DFT results

1. dried a-SiO$_2$ with strained, exposed Si sites and 1.4 free OH/nm², reaction GeH4 → GeH3* + H* (opening one of the surface's Si-O bonds), 1.45 nm² cell: ωB97M-V//r2SCAN+rVV10 (remark: not checked against measurements; one patch of a glass that a learned potential made; the slab has a lower form) reaction energy from the separated reactants to the adsorbed products -1.16 eV
2. reaction Ru(Cp)* + O* → Ru(cyclo[CCHCHCHCH])* + OH* on Ru(0001): harmonic transition-state theory on rev-vdW-DF2 (remark: this method missed its lab check on barriers) log10 k$_{fwd}$ (s⁻¹ per site, unit coverages) at 200 °C -5.8, log10 k$_{fwd}$ (s⁻¹ per site, unit coverages) at 300 °C -2.7, log10 k$_{fwd}$ (s⁻¹ per site, unit coverages) at 400 °C -0.5, log10 of the site-normalized backward rate constant in s⁻¹ at unit coverages, 300 °C 2.4
3. amorphous HfO2 with 6.7 OH per nm², N atom (in C6H18HfN3; bonded to 2 C and Hf, and to Hf of the surface) of the adsorbed product of the step O-H* + Hf(NMe2)4 → O-Hf(NMe2)3* + HNMe2, coverage 0.84 per nm²: r2SCAN ΔSCF on r2SCAN+rVV10 geometries (remark: its lab check passed, but had no case like this; one small patch, and a learned potential made the glass; the product may have lower forms) N 1s BE (vs. E$_{vac}$ of the adsorbate-free surface, one-point calibration to experiment) 402.36 eV
4. amorphous InGaZnO4 of low density (5.53 g/cm³), In atom (bonded to 4 O; to 5 O without the defect; 2.51 Å from the defect) at an O vacancy holding one H (charge +1; as H on metal; the missing O was bonded to 3 In and 1 Ga; nearest metals Ga at 1.9 Å, In at 2.5 Å, In at 2.5 Å, In at 2.6 Å and Ga at 3.3 Å): LAK on r2SCAN geometries (remark: such values missed their lab check, which had only other elements; a learned potential made the glass) ¹¹⁵In NQCC (C_Q) 196 MHz
5. reaction Mo(N(CH3)2)* → Mo(CH3NCH2)* + H* on Si-terminated hexagonal MoSi2(10-11): rev-vdW-DF2 (remark: the surface itself rearranges; the barrier may be too low, as DFT didn't follow the whole path) r(C···H) of the scissile bond in the transition structure 1.63 Å, ν$_{imag}$ of the transition state (magnitude, slab frozen) 730 cm-1, Q$_{ads}$^TS (Bader, net) 0.25 e, ΔZPE‡ (forward) -0.16 eV
6. PtCd (space group P4/mmm): GGA-PBEsol (remark: not checked against measurements) (ρ₀λ)_a, constant mean free path 12.3 ×10⁻¹⁶ Ω m², resistivity–mean free path product for transport along c, constant-λ approximation 8.87 ×10⁻¹⁶ Ω m², ρλ averaged over directions at constant λ 10.9 ×10⁻¹⁶ Ω m²
7. clean Cu(111), RuO4 adsorbed on a full inhibitor layer of ethanol (bound by EtOH → C2H5O* + ½ H2; 4.7 per nm²), 1.48 nm² cell, gas at 10 Pa: transition-state theory on r2SCAN+rVV10 (remark: not checked against measurements; the inhibitors move aside, over an unknown barrier; with estimated vibrations) log10 θ$_{eq}$ of the intact molecule at 250 °C, neglecting reactions 0.0
8. bcc W Σ57 (227)[1$\bar{1}$0] symmetric tilt grain boundary: GGA-PBEsol (remark: the same calculation in r2SCAN missed its lab check) GB energy 2.675 J/m²
9. ZrO$_2$ in the polar orthorhombic Pca2_1 structure with Y replacing 6.25% and Ge replacing 3.12% of the cations, charge-balanced by vacancies on 1.56% of the O sites, stress-free, one quasi-random Zr29Y2GeO63 cell, uniform polarization reversal with the polar and spacer layers swapping roles: DFT-LDA (remark: not checked against measurements) switching barrier E$_b$ 31.8 meV per formula unit, relative energy of the reversed state (initial state = 0, dopants not redistributed) 23.9 meV per formula unit, P$_s$ along c (ΔP/2) 47.7 μC/cm2
10. free-standing (0001) film of 9 cation layers cut from layered hexagonal (P63/mmc) AlN, indexed on a 3.3 × 3.3 × 4.1 Å cell, bare: one-shot HSE06 on r2SCAN+rVV10 orbitals and geometries (remark: not checked against measurements) surface energy (mean of both faces) 0.89 J/m², formation energy E$_f$ with respect to bulk wurtzite (P63mc) 342.3 meV per cation, energy of the crystal that it was cut from relative to the bulk wurtzite (P63mc) phase 227.3 meV per cation
11. gas-phase dissociative electron attachment e⁻ + BCl(OiPr) → BCl⁻ + OiPr: r2SCAN-D4//ωB97X-D3(BJ) (remark: not checked against measurements) thermodynamic threshold (T = 0 K) 4.23 eV
12. a bilayer of α-In2Se3-type In2S3 (fourfold side down) with its upper layer shifted 7/12 of the cell's long diagonal from AbBcA AbBcA stacking, sites lettered from the bottom, anions in capitals, AbBcA BcCaB is at 1/3: r2SCAN+rVV10 (remark: not checked against measurements; rough, as the gap is nearly or fully closed; a layer's own planes slip at some shifts, so it may keep its form only by symmetry) energy relative to AbBcA BcCaB stacking 6.63 meV per unit cell, vertical distance between the nearest atomic planes of adjacent layers 3.083 Å, change in electrostatic potential from the bottom vacuum to the top vacuum -3168.7 mV
13. single layer of NbOI$_2$-type NbOCl$_2$, at +2% biaxial strain, uniform polarization reversal at fixed lattice: HSE06 on r2SCAN+rVV10 geometries (remark: not checked against measurements; not at this method's own saddle) switching barrier 120.86 meV per 8-atom cell
14. CaPd2Al3 (space group P6/mmm), r2SCAN structure: PBEsol + Boltzmann transport with a constant mean free path (remark: the same calculation in r2SCAN missed its lab check) effective carrier density derived from the magnitude of the averaged Hall coefficient at 295 K 9.81 ×10²² cm⁻³, Hall mobility at 295 K divided by the mean free path in nm 0.371 cm²/(V s)
15. reaction TiBr4* + SiCl3* → TiBr3* + SiBrCl3* on Si-terminated TiSi(210) (axes b < c < a): optB88-vdW//rev-vdW-DF2 (remark: the same calculation in rev-vdW-DF2 missed its lab check; close to its periodic image, so may depend on the cell's size; a lower path, on which other bonds change too, may exist; the barrier may be too low, as DFT didn't follow the whole path) transition-state energy relative to the separately adsorbed reactants 1.72 eV
16. gas-phase dissociation RhCp(CO)(PF3) → Rh(CO)(PF3) + Cp: B2GP-PLYP-D3(BJ)//ωB97X-D3(BJ) (remark: not checked against measurements) bond dissociation energy D_0 4.18 eV